DFT results

| crystal | symmetry | case | functional | result |
|---|---|---|---|---|
| titanium disilicide (TiSi2) | Cmcm, No. 63 | interstitial Mn (Mn_i) diffusion, axes a < c < b | r2SCAN | magnetic moment of Mn (at the transition state) 2.59 μB; relaxation volume (at the transition state) 21.6 Å³; shortest Mn-Si distance (at the transition state) 2.24 Å; shortest Mn-Ti distance (at the transition state) 2.53 Å |
| titanium monosilicide (TiSi) | Pnma, No. 62 | substitutional Mn on the Si site (Mn_Si) | optB86b-vdW on r²SCAN geometries | magnetic moment of Mn 1.20 μB |
| iridium monosilicide (IrSi) | Pnma, No. 62 | interstitial Mn (Mn_i) diffusion, axes b < a < c | PBEsol on r²SCAN geometries | magnetic moment of Mn (in the lowest state) 1.39 μB |